Computed values

- (0001)-oriented CuZn3 surface [P6_3/mmc], d_slab = 4.3 Å: DFT (PBE) calculated band gap 0.00 eV
- RhPt2 [P-3m1], neutral platinum vacancy, biaxial ε∥ = +1.5% in (0001) ({111} in cubic indices), 27 atoms/cell: WC density of states within about 0.4 eV of the Fermi level 1.615 states/eV per atom
- Co2NiFe [P4/mmm]: EAM (force field) shear modulus (Hill average) 56.90 GPa, Young's modulus (Hill average) 152.7 GPa, highest zone-centre vibration of the computed cell 309.8 cm⁻¹, energy of mixing from Ni3Fe and Co3Fe in the Pm-3m structure 0.654 meV/atom, Poisson's ratio (Hill average) 0.342, longitudinal speed of sound in a polycrystal 5.244 km/s
- ordered GeS0.5Se0.5 [Pmc2_1], 2D form, 3 layers thick: DFT (r2SCAN) (remark: doubtful: it includes the strain energy of another functional's geometry) cleavage energy 0.22 J/m2